DFT results

Formula; Space group; Functional; Remark; Result
Y2MgO4; Pnma, no. 62; r2SCAN; -; "ρ_calc 4.47 g/cm3; crystal binding energy relative to isolated atoms 6.57 eV atom⁻¹"
Na2CdOF2; I4/mmm; GW (G₀W₀@HSE06); -; theoretical bandgap energy 2.78 eV
MnFeHfN3; Pmm2, no. 25; r2SCAN; the magnetic order is undecided; "maximum local moment m_max 3.78 Bohr magnetons; saturation magnetization 0.40 T; abs((N_↑ − N_↓)/(N_↑ + N_↓)) at EF 5 %; energy change from FM to the most stable non-FM ordering -363 meV per magnetic atom"
CaFe2O4-type BaGd2O4; -; r2SCAN; -; E(lowest non-altermagnetic order) − E(lowest altermagnetic order) -1.7 meV per magnetic atom